First-principles data

Within B3LYP-D4/C-PCM with no outer waters, [Ce(C₂H₇O₇P₂)(H₂O)₆]²⁺ dissolved in water (square antiprismatic, doublet, ligand bound by 2 phosphoryl O, protonated at alcohol O and phosphoryl O ×3; ligand, in any protonation state: 1-hydroxyethane-1,1-diphosphonate) is found to have a highest harmonic frequency of 3838 cm^-1. Within B3LYP-D4/C-PCM with no outer waters, [Fe(CN)₂(H₂O)₄]⁺(aq) (octahedral, doublet, ligand bound by 2 C; ligand, in any protonation state: cyanide) is found to have a highest harmonic frequency of 3797 cm^-1. Within B3LYP-D4/C-PCM with no outer waters, [Mn(NH₃)₅(H₂O)]3+ (solvent: water) (oct., mult. = 5) is found to have a highest harmonic frequency of 3824 cm^-1. Within B3LYP-D4/C-PCM with no outer waters, [TaO(C₆H₄O₂)(OH)₃]²⁻ dissolved in water (octahedral, singlet, ligand bound by 2 phenolic O; ligand, in any protonation state: catecholate) is found to have a highest harmonic frequency of 3824 cm^-1. [Hf(C₂H₄NO₂)(OH)₂(H₂O)₃]⁺(aq) (pentagonal bipyramidal, singlet, ligand bound by 1 amine N and 1 carboxyl O; ligand, in any protonation state: glycinate) was studied in B3LYP-D4/C-PCM with no outer waters, where its highest harmonic frequency equals 3871 cm^-1. Within B3LYP-D4/C-PCM with no outer waters, [Sr(C₂HO₄)(H₂O)₆]⁺(aq) (dodecahedral, singlet, ligand bound by 2 carboxyl O, protonated at carboxyl O; ligand, in any protonation state: oxalate) is found to have a highest harmonic frequency of 3852 cm^-1. Within B3LYP-D4/C-PCM with no outer waters, [Ag(SO₄)(OH)]²⁻ dissolved in water (linear, singlet, ligand bound by 1 sulfuryl O; ligand, in any protonation state: sulfate) is found to have a highest harmonic frequency of 3798 cm^-1.